HfSe₂O₈ [P3̄m1, trigonal] | r²SCAN+rVV10 | hole mass (in the ab plane) 5.4 m_e | hole mass (along c) 6.3 m_e
Sc3SnB [Pm-3m] | r²SCAN | interband ε2 (0.5 eV) 17 | interband ε2 (0.75 eV) 14 | interband ε2 (1 eV) 13 | interband ε2 (1.25 eV) 18 | interband ε2 (1.5 eV) 20 | interband ε2 (2 eV) 17